DFT results

crystal, symmetry, method, bulk modulus [GPa]
Cs3Co(NO2)6, "Fm-3, cubic", r²SCAN+U, 20